Simulation summary

We ran r²SCAN+rVV10 on a (100)-oriented GeLiMgNa surface [F-43m] and found that its surface energy is 0.72 J/m^2.
When a (211)-oriented InNi<sub>4</sub>Sc surface [F-43m] (NM calculation) is calculated with r2SCAN, the surface energy is 1.95 J/m^2.
We ran r2SCAN on the (001) surface of Ti2ZnAl [P4/mmm] and found that its surface energy is 2.00 J/m^2.
When the (10-10) surface of Cu2HfGa [P63/mmc] is calculated with r2SCAN, the surface energy is 1.96 J/m^2.
We ran r²SCAN+rVV10 on a (10-10)-oriented Ge<sub>7</sub>HoRh<sub>3</sub> surface [R-3c] and found that its surface energy is 1.43 J/m^2.
When a (01-11)-oriented hexagonal lanthanum oxysulfide surface is calculated with r2SCAN, the surface energy is 0.63 J/m^2.
When a (01-15)-oriented ordered Mg<sub>0.5</sub>Cd<sub>0.5</sub>Te surface [R3m] is calculated with r²SCAN+rVV10 (remark: may be polar), the surface energy is 0.55 J/m^2.
When the (112) face of dinickel boride (Ni<sub>2</sub>B) [Pnma] (NM calculation) is calculated with r2SCAN, the surface energy is 2.29 J/m^2.
We ran r2SCAN on a (101)-oriented Ag<sub>2</sub>BeS<sub>4</sub>Si surface [I-4] and found that its surface energy is 0.47 J/m^2.
We ran r2SCAN on a (211)-oriented O<sub>6</sub>Sc<sub>2</sub>W surface [P4<sub>2</sub>/mnm] and found that its surface energy is 1.23 J/m^2.
When a (01-12)-oriented NbNi<sub>2</sub>Pb<sub>2</sub>Sc surface [R3m] (NM calculation) is calculated with r2SCAN, the surface energy is 1.62 J/m^2.
When a (100)-oriented gamma-tin nitride surface is calculated with r2SCAN, the surface energy is 1.86 J/m^2.